- Al3GaTe3Se (Immm): optB86b-vdW electronic DOS in a window of about ±0.4 eV centered on the Fermi energy 0.374 states/eV per atom